monoclinic HfO₂ (space group P2₁/c, No. 14), vanadium-on-Hf substitution, total spin moment of 1 μB in the 0 charge state and 2 μB in the -1 charge state | HSE06 + one-dimensional multiphonon theory (remark: the host also self-traps holes; from an extrapolated curve; other routes probably dominate; such values missed their lab check badly, and real capture can be far faster) | σp(T = 300 K) for direct multiphonon capture of a hole at a defect of charge -1: 5.9e-19 cm² | σp(T = 150 K) for direct multiphonon capture of a hole at a defect of charge -1: 2.6e-19 cm² | σp(T = 450 K) for direct multiphonon capture of a hole at a defect of charge -1: 2.3e-18 cm² | Cp (300 K, direct multiphonon capture, defect charge q = -1 before capture): 3.9e-12 cm³/s | local Arrhenius activation energy of the cross-section for capturing a hole at charge -1, near 300 K: 0.07 eV
wurtzite GaN (space group P6₃mc, No. 186), As-on-Ga substitution (As_Ga), total spin moment of 1 μB in the +1 charge state and 0 μB in the 0 charge state | r²SCAN + one-dimensional multiphonon theory with HSE06 coupling (remark: one charge is never the lowest (negative U); one vibration describes it poorly; from an extrapolated curve; such values missed their lab check badly, and real capture can be far faster) | σp(T = 300 K) for direct multiphonon capture of a hole at a defect of charge 0: 4.6e-18 cm²